Calculated properties

According to r²SCAN with independent particles and G0W0's gap, at long wavelengths, BPO₄ [P-43n, cubic] (gap: G0W0, wavelength: 157, thickness: 500) has a long-wave refractive index by independent particles of 1.44 and a long-wave birefringence by independent particles of 0.000. In experiments on BPO4 (I-4), the size of the birefringence is 0.0056 (at 589 nm). In experiments on BPO4 (quartz type, P3121), the refractive index is 1.642 (at 589 nm). According to r²SCAN+rVV10, Zr3O4Te2 [P4/nmm] has a bulk modulus of 72 GPa.